{"compound": "o-ZrO₂ (Pca2₁, polar) with 3.12% of O sites vacant and uncompensated", "system": "(111) film, in-plane strain -2% (biaxial), Zr₃₂O₆₂ cell, uniform P → −P via Pbcm, O ions crossing cation planes", "method": "r2SCAN", "remark": "not checked against measurements", "polarization switching barrier [meV per formula unit]": 107.2, "energy of the switched state referenced to the as-built state, dopants staying on the same sites [meV per formula unit]": -1.0, "P_s = ΔP/2 along the c axis [μC/cm2]": 63.5}
{"compound": "amorphous In-Ga-Zn oxide (In:Ga:Zn = 2:1:3)", "system": "O atom (bonded to 2 In, 1 Ga and 1 Zn; to 2 In and 1 Ga without the defect; 2.52 Å from the defect) at an O vacancy holding one H (charge -1; as H on metal; the missing O was bonded to 2 In and 2 Zn; nearest metals Zn at 1.7 Å, In at 1.8 Å, Zn at 2.0 Å, In at 2.4 Å and In at 3.5 Å)", "method": "HSE06 on r2SCAN geometries", "remark": "such values missed their lab check; a learned potential made the glass; it may ionize in a larger cell; metals trap two of the electrons, and in HSE06 such forms are almost never as stable as charge +1", "electric quadrupole coupling constant C_Q of the O-17 nucleus [MHz]": -4.34}